Computed values

(001)-oriented Ru$_5$PdGa$_6$ surface (Immm), t$_{film}$ = 6.4 Å; HSE; work function 4.8 eV
Fe2Co3Pd3 (P3m1), (11-20) surface, 5.3 Å film; r²SCAN; work function 4.5 eV
(100)-oriented RhNi surface (I4$_1$/amd), t$_{film}$ = 7.2 Å; r²SCAN (remark: doubtful: the cells may be in different spin or electronic states, so their differences needn't come from the stated change); work function 5.1 eV
(100)-oriented PtPd$_2$Ag$_6$ surface (C2/m), t$_{film}$ = 4.2 Å; HSE; work function 4.3 eV
Mg6AuGa (I4/mmm), (100) surface, 4.9 Å film; r2SCAN+D3(BJ); work function 3.9 eV
Cu2Sb-type MnAlGe (P4/nmm), (100) surface, 5.8 Å film; GGA-PBEsol; work function 4.6 eV
(100)-oriented Y$_4$CSn$_2$ surface (I4/mmm), t$_{film}$ = 9.5 Å; HSE; work function 3.2 eV
(101)-oriented Sr$_4$Ag surface (I4/m), t$_{film}$ = 11.2 Å; r²SCAN; work function 2.5 eV
ScAg2Zn (P4mm), (110) surface, 7.0 Å film; DFT-LDA; work function 3.8 eV
WRhPt3Ni (Cmcm), (010) surface, 14.0 Å film; GGA-PBEsol; work function 5.0 eV
Sr2PtZn (P21/m), (010) surface, 6.6 Å film; GGA-PBEsol; work function 2.9 eV
Mg2NiGa3, (010) film, about 8 Å thick (on the ordered crystal's own axes), with Cd for the outermost Mg; HSE; work function 4.1 eV